Relaxed structures from a DFT study of an Al vacancy near the interface of pseudomorphic Al0.5Ga0.5N on GaN(0001)

They can include metastable forms and reference structures, such as a clean host or a free molecule. Learned potentials proposed many of the starting structures, and made any amorphous part.

A periodic cell (Al39Ga120N160, charge -2, net moment 1 μB), relaxed in HSE06:
319
Lattice="12.7344 0 0 0 11.0283 0 0 0 25.6158" pbc="T T T"
N 0.004 1.84 0.711
N 3.18 1.837 0.67
N 6.371 1.842 0.732
N 9.548 1.839 0.684
N 1.589 4.597 0.685
N 4.78 4.598 0.732
N 7.957 4.596 0.685
N 11.143 4.598 0.728
N 3.186 7.354 0.729
N 6.366 7.352 0.686
N 9.552 7.355 0.728
N 12.732 7.352 0.683
N 1.594 10.114 0.711
N 4.776 10.108 0.686
N 7.961 10.112 0.73
N 11.139 10.109 0.682
Ga 1.596 0.923 1.33
Ga 4.767 0.919 1.323
Ga 7.965 0.923 1.345
Ga 11.142 0.919 1.32
Ga 0.005 3.676 1.334
Ga 3.178 3.671 1.322
Ga 6.373 3.681 1.346
Ga 9.546 3.675 1.33
Ga 1.586 6.432 1.329
Ga 4.78 6.438 1.345
Ga 7.955 6.432 1.331
Ga 11.148 6.437 1.342
Ga 3.184 9.197 1.335
Ga 6.363 9.189 1.332
Ga 9.557 9.195 1.343
Ga 12.733 9.192 1.319
N 1.593 0.921 3.293
N 4.772 0.92 3.29
N 7.96 0.921 3.303
N 11.141 0.92 3.288
N 0.001 3.677 3.296
N 3.181 3.675 3.289
N 6.369 3.679 3.304
N 9.548 3.676 3.294
N 1.589 6.433 3.293
N 4.777 6.436 3.303
N 7.957 6.433 3.295
N 11.143 6.435 3.301
N 3.184 9.193 3.297
N 6.365 9.19 3.296
N 9.552 9.192 3.302
N 12.732 9.191 3.287
Ga -0.001 1.838 3.923
Ga 3.183 1.839 3.927
Ga 6.365 1.838 3.927
Ga 9.553 1.839 3.93
Ga 1.592 4.595 3.927
Ga 4.772 4.595 3.927
Ga 7.96 4.597 3.933
Ga 11.142 4.595 3.926
Ga 0 7.355 3.928
Ga 3.181 7.354 3.926
Ga 6.368 7.353 3.933
Ga 9.55 7.353 3.929
Ga 1.59 10.111 3.923
Ga 4.774 10.112 3.928
Ga 7.958 10.11 3.929
Ga 11.144 10.112 3.927
N 3.182 1.839 5.885
N 6.365 1.838 5.886
N 9.55 1.839 5.886
N 12.733 1.838 5.882
N 1.591 4.595 5.885
N 4.773 4.595 5.886
N 7.958 4.596 5.889
N 11.141 4.596 5.884
N 3.182 7.353 5.884
N 6.367 7.352 5.889
N 9.549 7.352 5.886
N 12.733 7.354 5.885
N 1.59 10.11 5.882
N 4.774 10.11 5.886
N 7.957 10.11 5.886
N 11.141 10.11 5.885
Ga 1.589 0.919 6.522
Ga 4.773 0.92 6.524
Ga 7.957 0.919 6.524
Ga 11.142 0.92 6.523
Ga 3.182 3.676 6.524
Ga 6.365 3.676 6.525
Ga 9.55 3.677 6.525
Ga 12.732 3.676 6.523
Ga 1.59 6.434 6.521
Ga 4.773 6.434 6.524
Ga 7.958 6.434 6.528
Ga 11.141 6.434 6.524
Ga -0.001 9.191 6.523
Ga 3.18 9.191 6.523
Ga 6.366 9.191 6.524
Ga 9.549 9.191 6.524
N 1.589 0.919 8.475
N 4.772 0.92 8.477
N 7.956 0.918 8.479
N 11.14 0.92 8.473
N 3.182 3.676 8.477
N 6.365 3.676 8.48
N 9.548 3.676 8.476
N 12.731 3.676 8.476
N 1.589 6.435 8.472
N 4.773 6.433 8.479
N 7.957 6.432 8.48
N 11.139 6.433 8.478
N 3.18 9.19 8.476
N 6.366 9.189 8.476
N 9.547 9.189 8.477
N 12.732 9.191 8.473
Ga 3.179 1.838 9.122
Ga 6.364 1.837 9.121
Ga 9.55 1.839 9.12
Ga 12.731 1.837 9.124
Ga 1.589 4.598 9.116
Ga 4.772 4.595 9.122
Ga 7.959 4.595 9.124
Ga 11.139 4.595 9.123
Ga -0.001 7.354 9.12
Ga 3.179 7.351 9.122
Ga 6.366 7.352 9.122
Ga 9.548 7.352 9.125
Ga 1.587 10.11 9.123
Ga 4.774 10.108 9.115
Ga 7.956 10.108 9.123
Ga 11.141 10.11 9.117
N 3.18 1.838 11.07
N 6.364 1.837 11.072
N 9.549 1.84 11.066
N 12.728 1.837 11.069
N 1.59 4.602 11.06
N 4.773 4.594 11.073
N 7.958 4.594 11.074
N 11.135 4.594 11.071
N 3.178 7.349 11.07
N -0.001 7.352 11.064
N 6.367 7.352 11.071
N 9.545 7.35 11.076
N 1.585 10.107 11.069
N 4.778 10.107 11.059
N 7.953 10.107 11.075
N 11.139 10.109 11.059
Ga 1.58 0.915 11.729
Ga 4.772 0.913 11.713
Ga 7.96 0.92 11.715
Ga 11.138 0.915 11.729
Ga -0.001 3.678 11.716
Ga 3.174 3.681 11.713
Ga 6.365 3.675 11.717
Ga 9.549 3.672 11.731
Ga 1.585 6.435 11.73
Ga 4.771 6.435 11.717
Ga 7.955 6.43 11.728
Ga 11.144 6.433 11.718
Ga 3.181 9.192 11.715
Ga 6.361 9.189 11.726
Ga 9.553 9.193 11.715
Ga 12.727 9.19 11.729
N 0.032 3.71 13.642
N 3.225 9.206 13.64
N 1.612 0.934 13.666
N 4.746 0.894 13.665
N 7.983 0.934 13.659
N 11.098 0.891 13.666
N 3.147 3.668 13.666
N 6.392 3.688 13.665
N 9.518 3.655 13.688
N 1.559 6.425 13.686
N 4.805 6.448 13.661
N 7.926 6.41 13.687
N 11.167 6.452 13.658
N 6.337 9.169 13.685
N 9.572 9.205 13.66
N 12.686 9.172 13.666
Al 3.167 1.832 14.215
Ga 6.363 1.83 14.293
Al 9.555 1.829 14.287
Al 1.579 4.599 14.275
Ga 4.769 4.595 14.293
Al 7.956 4.587 14.28
Ga 11.153 4.593 14.304
Al 6.362 7.347 14.275
Ga 3.182 7.367 14.303
Ga 9.554 7.353 14.292
Al 12.727 7.364 14.288
Al 4.764 10.102 14.272
Ga 7.96 10.11 14.291
Al 11.142 10.112 14.277
Ga 12.731 1.843 14.353
Ga 1.59 10.109 14.353
N 3.415 1.974 16.076
N 6.394 1.842 16.248
N 9.47 1.812 16.17
N 12.554 1.993 16.188
N 1.548 4.588 16.167
N 4.813 4.61 16.247
N 7.916 4.572 16.172
N 3.244 7.32 16.25
N 6.339 7.327 16.169
N 12.669 7.307 16.171
N 9.561 7.381 16.246
N 1.635 9.883 16.188
N 4.748 10.074 16.167
N 7.979 10.121 16.246
N 11.097 10.088 16.165
N 11.13 4.657 16.25
Ga 4.783 0.867 16.849
Al 7.959 0.917 16.814
Ga 11.161 0.931 16.802
Ga 3.145 3.719 16.846
Al 6.368 3.666 16.811
Ga 9.546 3.656 16.804
Al 12.706 3.679 16.805
Ga 1.569 6.446 16.804
Al 4.792 6.424 16.816
Ga 7.95 6.423 16.813
Al 11.13 6.45 16.816
Ga 0.017 9.206 16.802
Al 3.168 9.169 16.807
Ga 6.355 9.176 16.815
Al 9.56 9.205 16.809
N 7.987 0.935 18.712
N 0.024 3.718 18.711
N 6.4 3.691 18.71
N 4.818 6.447 18.713
N 11.165 6.459 18.716
N 3.232 9.193 18.712
N 9.579 9.212 18.709
N 4.752 0.895 18.792
N 11.097 0.898 18.776
N 3.153 3.671 18.79
N 9.514 3.656 18.775
N 1.558 6.418 18.776
N 7.926 6.413 18.778
N 6.336 9.169 18.78
N 12.692 9.166 18.777
N 1.64 0.949 19.015
Ga 0.029 1.833 19.291
Ga 6.375 1.838 19.347
Al 9.551 1.83 19.333
Al 1.574 4.593 19.342
Ga 4.784 4.599 19.347
Al 7.954 4.588 19.336
Ga 11.149 4.601 19.335
Al 6.362 7.348 19.342
Ga 3.189 7.357 19.336
Ga 9.557 7.363 19.34
Al 12.726 7.359 19.332
Ga 1.599 10.14 19.292
Al 4.759 10.099 19.347
Ga 7.967 10.114 19.34
Al 11.146 10.114 19.33
Al 3.167 1.831 19.364
N 9.509 1.82 21.235
N 1.558 4.577 21.243
N 7.924 4.578 21.236
N 6.336 7.336 21.24
N 12.695 7.326 21.236
N 4.744 10.089 21.246
N 11.105 10.09 21.237
N 3.206 1.852 21.279
N 6.409 1.858 21.313
N 12.728 1.881 21.322
N 4.817 4.622 21.313
N 11.164 4.621 21.309
N 3.22 7.361 21.31
N 9.577 7.374 21.309
N 1.625 10.085 21.322
N 7.989 10.129 21.31
Al 1.597 0.924 21.741
Ga 4.778 0.917 21.878
Al 7.969 0.924 21.868
Ga 11.137 0.921 21.855
Ga 3.181 3.683 21.876
Al 6.375 3.68 21.869
Ga 9.543 3.669 21.86
Al 12.732 3.679 21.864
Ga 1.581 6.43 21.86
Al 4.784 6.439 21.869
Ga 7.951 6.429 21.864
Al 11.146 6.439 21.864
Al 3.183 9.188 21.866
Ga 6.358 9.188 21.867
Al 9.56 9.199 21.865
Ga 12.731 9.185 21.855
N 1.63 0.943 23.717
N 4.752 0.897 23.843
N 7.996 0.94 23.77
N 11.104 0.899 23.831
N 0.035 3.708 23.771
N 3.152 3.669 23.842
N 6.404 3.698 23.771
N 9.516 3.658 23.83
N 1.558 6.419 23.831
N 7.926 6.414 23.831
N 4.815 6.456 23.771
N 11.176 6.457 23.768
N 3.228 9.208 23.772
N 6.338 9.17 23.834
N 9.584 9.211 23.768
N 12.695 9.17 23.831
Ga 0.017 1.837 24.351
Al 3.172 1.833 24.369
Ga 6.375 1.842 24.39
Al 9.551 1.837 24.395
Al 1.587 4.599 24.395
Ga 4.782 4.601 24.39
Al 7.958 4.594 24.397
Ga 11.149 4.6 24.384
Ga 3.189 7.358 24.385
Al 6.366 7.352 24.398
Ga 9.557 7.358 24.385
Al 12.731 7.356 24.393
Ga 1.597 10.127 24.352
Al 4.774 10.106 24.398
Ga 7.966 10.114 24.387
Al 11.141 10.11 24.391

A periodic cell (Al39Ga120N160, charge -3), relaxed in HSE06:
319
Lattice="12.7344 0 0 0 11.0283 0 0 0 25.6158" pbc="T T T"
N 0.005 1.84 0.698
N 3.179 1.837 0.654
N 6.371 1.842 0.73
N 9.547 1.84 0.684
N 1.589 4.598 0.682
N 4.78 4.598 0.73
N 7.957 4.596 0.683
N 11.142 4.599 0.728
N 3.186 7.353 0.728
N 6.366 7.352 0.685
N 9.552 7.355 0.729
N 12.732 7.35 0.682
N 1.594 10.115 0.697
N 4.777 10.107 0.684
N 7.961 10.112 0.729
N 11.138 10.108 0.682
Ga 1.595 0.923 1.315
Ga 4.764 0.921 1.312
Ga 7.964 0.923 1.342
Ga 11.145 0.921 1.31
Ga 0.005 3.672 1.325
Ga 3.178 3.668 1.311
Ga 6.372 3.681 1.342
Ga 9.546 3.675 1.327
Ga 1.587 6.431 1.325
Ga 4.779 6.437 1.341
Ga 7.955 6.432 1.328
Ga 11.148 6.437 1.34
Ga 0.002 9.194 1.31
Ga 3.181 9.198 1.325
Ga 6.362 9.189 1.328
Ga 9.557 9.195 1.341
N 1.593 0.921 3.285
N 4.772 0.92 3.283
N 7.96 0.921 3.301
N 11.141 0.92 3.283
N 0.001 3.677 3.291
N 3.181 3.675 3.282
N 6.369 3.679 3.302
N 9.548 3.676 3.292
N 1.589 6.433 3.291
N 4.777 6.436 3.3
N 7.957 6.433 3.293
N 11.143 6.436 3.3
N -0.001 9.191 3.282
N 3.183 9.193 3.291
N 6.365 9.19 3.293
N 9.552 9.192 3.301
Ga 0 1.838 3.917
Ga 3.182 1.839 3.921
Ga 6.364 1.838 3.924
Ga 9.553 1.839 3.927
Ga 1.592 4.594 3.922
Ga 4.771 4.594 3.923
Ga 7.96 4.596 3.932
Ga 11.143 4.594 3.923
Ga 0.001 7.356 3.925
Ga 3.181 7.355 3.922
Ga 6.367 7.353 3.931
Ga 9.55 7.353 3.928
Ga 1.59 10.112 3.917
Ga 4.773 10.112 3.923
Ga 7.958 10.11 3.927
Ga 11.146 10.112 3.923
N 3.182 1.839 5.879
N 6.365 1.838 5.882
N 9.55 1.839 5.884
N 12.733 1.838 5.877
N 1.591 4.595 5.88
N 4.773 4.595 5.882
N 7.958 4.596 5.888
N 11.141 4.595 5.882
N 3.182 7.353 5.88
N 6.367 7.352 5.887
N 9.549 7.352 5.885
N 12.733 7.354 5.882
N 1.59 10.11 5.877
N 4.774 10.11 5.881
N 7.957 10.11 5.884
N 11.142 10.111 5.881
Ga 1.59 0.919 6.521
Ga 4.773 0.92 6.523
Ga 7.957 0.92 6.525
Ga 11.143 0.92 6.523
Ga 3.182 3.676 6.523
Ga 6.364 3.676 6.525
Ga 9.55 3.677 6.526
Ga 12.733 3.675 6.523
Ga 1.591 6.434 6.521
Ga 4.772 6.433 6.525
Ga 7.958 6.434 6.529
Ga 11.142 6.433 6.525
Ga 0 9.192 6.523
Ga 3.18 9.191 6.522
Ga 6.365 9.191 6.525
Ga 9.55 9.191 6.525
N 1.589 0.919 8.471
N 4.773 0.92 8.472
N 7.957 0.919 8.476
N 11.141 0.92 8.472
N 3.182 3.676 8.472
N 6.365 3.676 8.477
N 9.548 3.676 8.476
N 12.731 3.676 8.473
N 1.59 6.435 8.469
N 4.773 6.433 8.476
N 7.957 6.432 8.479
N 11.14 6.433 8.477
N 3.18 9.19 8.473
N 6.366 9.189 8.474
N 9.548 9.19 8.477
N 12.733 9.191 8.471
Ga 3.179 1.838 9.125
Ga 6.363 1.837 9.126
Ga 9.551 1.838 9.125
Ga 12.733 1.837 9.129
Ga 1.59 4.598 9.12
Ga 4.771 4.594 9.127
Ga 7.958 4.594 9.128
Ga 11.14 4.594 9.127
Ga 0 7.354 9.124
Ga 3.179 7.352 9.126
Ga 6.365 7.353 9.126
Ga 9.548 7.352 9.128
Ga 1.588 10.111 9.128
Ga 4.773 10.11 9.119
Ga 7.955 10.109 9.127
Ga 11.143 10.111 9.122
N 3.181 1.839 11.063
N 6.363 1.837 11.07
N 9.55 1.839 11.067
N 12.73 1.836 11.069
N 1.59 4.601 11.058
N 4.772 4.594 11.071
N 7.958 4.594 11.074
N 11.135 4.594 11.072
N 3.178 7.35 11.071
N 9.545 7.35 11.076
N 0 7.353 11.065
N 6.367 7.352 11.071
N 1.586 10.109 11.069
N 4.777 10.107 11.057
N 7.953 10.107 11.074
N 11.14 10.11 11.06
Ga 1.589 0.919 11.746
Ga 4.767 0.915 11.729
Ga 7.957 0.922 11.723
Ga 11.142 0.917 11.738
Ga 0.002 3.676 11.725
Ga 3.174 3.676 11.73
Ga 6.362 3.673 11.727
Ga 9.549 3.672 11.737
Ga 1.586 6.433 11.736
Ga 4.771 6.432 11.726
Ga 7.954 6.43 11.733
Ga 11.145 6.433 11.723
Ga 3.18 9.194 11.724
Ga 6.359 9.19 11.732
Ga 9.553 9.194 11.72
Ga 12.73 9.192 11.738
N 0.033 3.708 13.647
N 3.224 9.208 13.646
N 1.621 0.939 13.668
N 4.751 0.888 13.662
N 7.984 0.936 13.66
N 11.101 0.89 13.671
N 3.144 3.676 13.663
N 6.391 3.688 13.668
N 9.519 3.655 13.69
N 1.559 6.427 13.688
N 4.806 6.449 13.663
N 7.926 6.41 13.689
N 11.168 6.451 13.66
N 6.338 9.168 13.685
N 9.572 9.204 13.661
N 12.687 9.173 13.671
Al 3.179 1.84 14.323
Ga 6.351 1.829 14.315
Al 9.556 1.827 14.292
Al 1.586 4.596 14.284
Ga 4.761 4.587 14.315
Al 7.953 4.584 14.286
Ga 11.156 4.59 14.31
Al 6.36 7.348 14.282
Ga 3.184 7.37 14.309
Ga 9.554 7.352 14.296
Al 12.73 7.365 14.293
Al 4.764 10.11 14.281
Ga 7.958 10.113 14.295
Al 11.143 10.111 14.28
Ga 0.017 1.836 14.371
Ga 1.595 10.128 14.371
N 3.36 1.946 16.103
N 9.474 1.809 16.173
N 12.542 1.989 16.202
N 1.553 4.589 16.172
N 7.924 4.575 16.176
N 6.345 7.341 16.174
N 12.668 7.297 16.174
N 9.562 7.379 16.249
N 1.622 9.869 16.202
N 4.749 10.081 16.17
N 7.983 10.122 16.249
N 11.093 10.083 16.168
N 6.425 1.844 16.257
N 4.833 4.64 16.256
N 11.131 4.654 16.253
N 3.246 7.327 16.254
Ga 4.723 0.927 16.809
Al 7.958 0.919 16.815
Ga 11.152 0.928 16.8
Ga 3.166 3.639 16.807
Al 6.363 3.664 16.805
Ga 9.547 3.652 16.803
Al 12.719 3.676 16.801
Ga 1.579 6.435 16.802
Al 4.796 6.429 16.816
Ga 7.947 6.423 16.812
Al 11.13 6.444 16.816
Ga 0.009 9.191 16.8
Al 3.171 9.18 16.803
Ga 6.348 9.193 16.814
Al 9.557 9.203 16.81
N 7.989 0.933 18.717
N 0.023 3.719 18.711
N 6.402 3.692 18.711
N 4.82 6.454 18.718
N 11.161 6.457 18.717
N 3.231 9.194 18.712
N 9.577 9.21 18.713
N 4.751 0.896 18.788
N 11.088 0.893 18.778
N 3.154 3.672 18.786
N 9.514 3.654 18.778
N 1.558 6.419 18.78
N 7.925 6.413 18.781
N 6.336 9.171 18.784
N 12.683 9.158 18.778
N 1.617 0.936 19.285
Ga 6.368 1.835 19.334
Al 9.544 1.829 19.334
Ga 12.726 1.849 19.304
Al 1.584 4.589 19.332
Ga 4.779 4.598 19.333
Al 7.952 4.587 19.333
Ga 11.147 4.6 19.334
Ga 3.192 7.356 19.333
Al 6.362 7.352 19.34
Ga 9.555 7.361 19.339
Al 12.724 7.351 19.332
Ga 1.594 10.099 19.304
Al 4.76 10.11 19.337
Ga 7.964 10.115 19.339
Al 11.142 10.111 19.332
Al 3.187 1.844 19.356
N 9.504 1.821 21.238
N 1.557 4.577 21.242
N 7.925 4.579 21.237
N 6.339 7.338 21.242
N 12.69 7.319 21.238
N 4.744 10.089 21.245
N 11.104 10.089 21.24
N 3.243 1.874 21.281
N 6.416 1.859 21.311
N 12.689 1.903 21.332
N 4.824 4.628 21.31
N 11.158 4.627 21.311
N 3.224 7.354 21.311
N 9.576 7.376 21.312
N 1.623 10.039 21.332
N 7.99 10.129 21.313
Al 1.598 0.924 21.56
Ga 4.785 0.919 21.873
Al 7.967 0.925 21.865
Ga 11.128 0.921 21.861
Ga 3.187 3.69 21.87
Al 6.375 3.679 21.861
Ga 9.542 3.669 21.856
Al 12.727 3.688 21.866
Ga 1.582 6.428 21.854
Al 4.788 6.437 21.864
Ga 7.95 6.429 21.861
Al 11.142 6.439 21.864
Al 3.188 9.18 21.868
Ga 6.357 9.19 21.862
Al 9.558 9.199 21.864
Ga 12.727 9.176 21.86
N 1.63 0.943 23.673
N 4.756 0.895 23.842
N 7.996 0.94 23.771
N 11.1 0.896 23.836
N 0.034 3.714 23.773
N 3.152 3.674 23.84
N 6.405 3.698 23.769
N 9.516 3.657 23.831
N 1.558 6.421 23.83
N 7.926 6.413 23.832
N 4.816 6.456 23.771
N 11.174 6.457 23.77
N 3.233 9.205 23.774
N 6.339 9.17 23.834
N 9.583 9.211 23.77
N 12.691 9.167 23.835
Ga 0.031 1.829 24.321
Al 3.162 1.828 24.337
Ga 1.598 10.143 24.32
Ga 6.374 1.842 24.385
Al 9.552 1.837 24.393
Al 1.588 4.601 24.39
Ga 4.782 4.6 24.384
Al 7.957 4.593 24.392
Ga 11.148 4.599 24.381
Ga 3.189 7.358 24.38
Al 6.366 7.352 24.394
Ga 9.556 7.357 24.383
Al 12.732 7.356 24.39
Al 4.776 10.107 24.393
Ga 7.966 10.115 24.383
Al 11.14 10.11 24.389
